MACE-MPA-0 (machine-learned potential) gives orthorhombic Ta2AsP (#44) (uniaxial strain ∥ [010]: +4.5%) (remark: without LO-TO splitting) a highest phonon wavenumber at q = 0 (without LO–TO splitting) of 335 cm⁻¹.